Computed values

When Cl-atom loss on electron ionization of gaseous GaCl2(NSi2H6) (products: GaCl(NSi2H6)⁺ + Cl + 2 e⁻) is calculated with B2GP-PLYP-D3(BJ)//ωB97X-D3(BJ) (remark: not checked against measurements), the Eth (thermochemical, 0 K) is 11.50 eV.
We ran r2SCAN+rVV10 on isolated Sb atom on substrate-free 1H-WSe2 single layer with a same-side Se vacancy pair on nearest-neighbour sites of the upper face (at the highest point of the minimum-energy path through the sheet) and found that its z − z_mid, with z_mid the mid-plane of the sheet is -0.46 Å, its q_Bader(Sb) is 0.23 e, its Hirshfeld spin moment of Sb is 0.03 μB, its total spin moment of the cell is 1 μB, its shortest Sb–Se interatomic distance is 2.45 Å and its shortest Sb–W interatomic distance is 2.55 Å.